Q: What does PET-OMAD-S (machine-learned potential) give for monoclinic Pt₃SSe₃Te₂ (space group No. 8)?
A: The average volume per atom is 21.1 Å3/atom.

Task: estimate the r2SCAN+D3(BJ)-ATM result for rhombohedral LuGaO₃ (space group No. 167).
Answer: calculated band gap 4.71 eV

Task: estimate the PBEsol result for the Pt(Cd) defect in orthorhombic Cd₂SnO₄ (1-in-8 replacement).
Answer: ΔE_sub 2.30 eV

Q: What does LDA give for the Sb(Mg) defect (next to 3 Se and 1 Te) in monoclinic Mg₂Cd₄Se₃Te₃ (space group No. 8) (1-in-6 replacement) (remark: doubtful: the moment doesn't fit the electron count, so bands are partly filled on this k-mesh)?
A: The total magnetic moment per cell is 0.749 μ_B and the largest local spin magnetic moment μ_spin is 0.194 μ_B.

Q: What does LDA give for hexagonal InBiSb (space group No. 194) (remark: doubtful: it includes the strain energy of another functional's geometry)?
A: The mixing energy relative to InBi₂ and InSb₂ in the P6/mmm structure is 1.594 meV/atom.

Q: What does r2SCAN give for the neutral v(V) defect in rhombohedral LaVO₃ (space group No. 167) (30-atom supercell) (remark: not the ground state)?
A: The DOS within ~0.4 eV of EF is 0.289 states/eV per atom, the spin polarization near EF is 99.82 %, the total magnetic moment per cell is 7 μ_B and the largest local spin magnetic moment μ_spin is 1.394 μ_B.

Q: What does HSE06 give for trigonal W₂RuNi₂Si₄ (space group No. 156)?
A: The calculated band gap is 0.00 eV.

Q: What does r2SCAN give for the (101̄0) surface plane of hexagonal Hf₃Au₂CuAl₃ (space group No. 189) (thickness t = 11.6 Å)?
A: The work function is 4.06 eV.

Task: estimate the MS-PBEl result for the (100) surface plane of orthorhombic Ti₃B₄ (space group No. 71) (thickness t = 6.0 Å).
Answer: DOS within ~0.2 eV of EF 0.526 states/eV per atom

Q: What does HSE06 give for the Rh(Os) defect in rhombohedral Li₄OsH₆ (space group No. 167) (1-in-4 replacement) (remark: doubtful)?
A: The total magnetic moment per cell is 0.250 μ_B and the largest local spin magnetic moment μ_spin is 0.091 μ_B.

Q: What does PBEsol give for the Sn(Al) defect in orthorhombic Pt₂PdAl (space group No. 69) (1-in-8 replacement)?
A: The DOS within ~0.4 eV of EF is 0.560 states/eV per atom.

Q: What does TM give for the Pb(Ga) defect in tetragonal Sc₂ZnGa (space group No. 123) (1-in-8 replacement)?
A: The DOS within ~0.4 eV of EF is 0.613 states/eV per atom.

Task: estimate the PBEsol result for the (101) surface plane of tetragonal PdAgSn₄ (space group No. 123) (thickness t = 11.4 Å) (remark: doubtful).
Answer: DOS within ~0.2 eV of EF 0.473 states/eV per atom

Q: What does r2SCAN give for monoclinic ordered GaP₀.₇₅Sb₀.₂₅ (space group No. 8)?
A: The formation enthalpy is -0.40 eV atom⁻¹.

Task: estimate the PBEsol result for cubic Sc₅CuS₈ (space group No. 216).
Answer: electron effective mass m* 0.57 m0

Q: What does TASK give for a sheet of ZrSSe (space group Pmn21) (1 layer)?
A: The ionization energy is 6.38 eV.

Q: What does MVS give for the (001) surface of Na3Ca2TaO6 (space group Fddd) (14.6 Å film)?
A: The calculated band gap is 3.52 eV.

Task: estimate the HSE06 result for the neutral V(I) defect (site 2 of 4) in a sheet of ordered Zr₀.₅Ti₀.₅I₂ (36-atom supercell).
Answer: EA 3.49 eV

Q: What does HSE06 give for the neutral Cᵢ defect in triclinic Pd₈Si₂P (space group No. 2) (33 atoms per supercell, pure elements as reference) (remark: doubtful: it includes the strain energy of another functional's geometry)?
A: The E_f is 2.84 eV.

Q: What does r2SCAN give for Ca substituting for Ba (14-fold site) in Ba5Ag3 (space group P63/mcm) (1 in 20)?
A: The ΔE_sub is -0.03 eV.

Task: estimate the vdW-DF3-opt1 result for the (010) surface of Au4Cu2Zn3 (space group C2/m) (7.6 Å film) (remark: doubtful).
Answer: DOS within ~0.2 eV of EF 0.336 states/eV per atom

Q: What does BEEF-vdW give for the neutral V(O) defect in orthorhombic BaP₂O₄H₄ (space group No. 68) (44-atom supercell)?
A: The calculated widest gap in the density of states around EF is 3.759 eV and the calculated energy separation between the highest filled and lowest empty states is 3.759 eV.

Task: estimate the r2SCAN result for the (100) surface of AgZn2AlSe4 (space group I-42m) (8.6 Å film).
Answer: surface formation energy 0.66 J/m²

Task: estimate the r2SCAN+SOC result for the neutral Al(As) defect in tetragonal ordered Ga₀.₂₅Al₀.₇₅As₀.₅Sb₀.₅ (space group No. 115) (32 atoms per supercell, pure elements as reference) (remark: doubtful: it includes the strain energy of another functional's geometry).
Answer: E_f 3.56 eV